Simulation summary

## L12 Rh3Sc, (1 1 1) slab, 6.7 Å film
r2SCAN meta-GGA results
near-Fermi-level density of states (DOS, window half-width ≈ 0.2 eV): 1.102 states/eV per atom

## orthorhombic VTi2Si2Ge (space group No. 65), (0 1 0) slab, 12.8 Å film
r2SCAN+SOC results
work function: 3.8 eV

## tetragonal Ti4CaSrBa2O12 (space group No. 107)
WC results
remark: doubtful: it includes the strain energy of another functional's geometry
ΔHf: -3.2 eV atom⁻¹

## triclinic ZnHgTe2 (space group No. 1), substitutional Al on the Zn site (site 1 of 3), 1 in 6
r2SCAN meta-GGA results
unit cell dimension a: 4.491 Å
unit-cell parameter b: 7.339 Å
c-axis length: 12.00 Å
average distance from the dopant site to its 4 nearest neighbors: 2.668 Å
relative change in volume per atom: 1.637 %

## tetragonal ZnNiPtHf (space group No. 119)
DFT-LDA results
remark: doubtful: it includes the strain energy of another functional's geometry
ΔHf: -0.7 eV atom⁻¹

## Ba3Pt7Sn2 (space group C2/m), neutral C interstitial, 36-atom cell
HSE06 hybrid DFT results
near-Fermi-level density of states (DOS, window half-width ≈ 0.4 eV): 0.294 states/eV per atom

## La3Cu2 (space group I4/mmm), (101) surface, 7.1 Å film
MACE-MPA-0 (machine-learned potential) results
γ_surf: 0.8 J/m2

## monoclinic Co4Ru2Ni2Si3Ge (space group No. 6)
HSE06 hybrid DFT results
calculated Eg: 0.0 eV

## cubic RhLiNa2H6 (space group No. 225)
DFT-LDA results
me*: 0.71 m0

## rhombohedral Zr4Hf2Sc (space group No. 166), (10-11) slab, 8.2 Å film
DFT (PBEsol) results
work function: 3.8 eV

## monoclinic ZrHfS3Se (space group No. 12), nanosheet, 1 layer
r2SCAN+D3(BJ) results
reciprocal of the direction-averaged inverse hole effective mass: 0.246 m0

## hexagonal GaInO3, substitutional Re on the Ga site, 12.5% Re
vdW-DF-cx results
remark: doubtful
net μ_spin per cell: 3.905 μ_B
maximum atom-resolved spin moment: 2.768 μ_B

## tetragonal Ag2Pd4La (space group No. 139)
r2SCAN meta-GGA results
near-Fermi-level density of states (DOS, window half-width ≈ 0.4 eV): 0.369 states/eV per atom

## rhombohedral Cd3Mg2SSe4 (space group No. 160), (11-20) slab, 6.3 Å film
HSE06 hybrid DFT results
electron affinity χ: 3.5 eV

## hexagonal Al3TiHf2 (space group No. 194), (10-10) slab, 13.9 Å film
DFT (PBEsol) results
γ_surf: 1.8 J/m2

## monoclinic NiLa2GeO6 (space group No. 12), neutral Ni-on-La antisite, 30-atom cell
r2SCAN meta-GGA results
remark: not the ground state
net μ_spin per cell: 7 μ_B
maximum atom-resolved spin moment: 1.663 μ_B

## AuGaSe2 (space group I-42m), (101) surface, 10.3 Å film
r2SCAN+D3(BJ)-ATM+SOC results
remark: doubtful: it includes the strain energy of another functional's geometry
γ_surf: 0.4 J/m2

## hexagonal Ir3Ru7 (space group No. 187), substitutional Cu on the Ru site (site 1 of 4), 14.3% Cu
BLYP results
near-Fermi-level density of states (DOS, window half-width ≈ 0.4 eV): 1.059 states/eV per atom

## monoclinic Mg2BrI3 (space group No. 6), nanosheet, 3 layers
DFT-LDA results
IP: 6.5 eV

## pyrite-type GeN2
r2SCAN-L results
calculated widest band gap in the vicinity of the Fermi level: 2.729 eV
calculated energy gap between occupied and unoccupied states: 2.729 eV

## rhombohedral Ga8Ni6Mg (space group No. 148)
DFT (PBEsol) results
ΔHf: -0.4 eV atom⁻¹

## antifluorite K2Po, (1 1 1) slab, 19.1 Å film
DFT (PBEsol) results
IP: 3.5 eV

## orthorhombic Ni2AsPO8 (space group No. 44)
DFT-LDA results
remark: doubtful: it includes the strain energy of another functional's geometry
energy relative to the composition-weighted average of NiAsO4 and NiPO4 in their I41md forms: 3.524 meV atom⁻¹

## monoclinic Ni2PtPd3Fe3 (space group No. 8)
PBEsol+DMFT results
calculated Eg: 0.0 eV